K2Ta2SeS3 (P3m1) was studied in PET-OMat-S (machine-learned potential), where its min. optical phonon freq. at Γ (imag. as negative) equals 37.77 cm⁻¹. Within DFT-r2SCAN, BaSnS₃ (C2/m) is found to have an electron effective mass of 0.78 m_e. Within MS1, NaLi₂AsBr₆ (R3̄) is found to have a cell volume per atom of 27.5 Å³ per atom. Within DFT-PBEsol, BaMgSb (I4/mmm) is found to have an elastic modulus C33 of 70.02 GPa, an elastic modulus C44 of 16.22 GPa, a Poisson's ratio (Voigt–Reuss–Hill average) of 0.227, a v_L (polycrystal) of 3.651 km/s, a polycrystalline shear wave velocity of 2.170 km/s and a θ_D from elastic constants of 226.2 K. tetragonal BaO2 (I4/mmm) (+1.5% uniaxial strain along [001]) was studied in revPBE0, where its calculated minimum direct band gap equals 4.730 eV. Within BEEF-vdW, TiSn₂ (I4/mmm) is found to have a calculated electronic band gap of 0.00 eV. CuGaC₄P₄ (P4̄3m) was studied in DFT-r2SCAN, where its static relative permittivity equals 4.1. Within DFT-PBEsol, YAuGe (P63mc) is found to have a min. optical phonon freq. at Γ (imag. as negative) of 71.40 cm⁻¹.